DFT results

Mn3ZrS5 (C2/m) by r²SCAN+rVV10 → density ρ 4.34 g/cm3, ΔE vs. competing phases 12 meV atom⁻¹, cohesive energy 4.85 eV/atom
NbGe5 (P-1) by r2SCAN → density ρ 6.36 g/cm3, ΔE vs. competing phases 104 meV atom⁻¹, cohesive energy 4.37 eV/atom, total density of states (TDOS) at EF 0.17 per eV per atom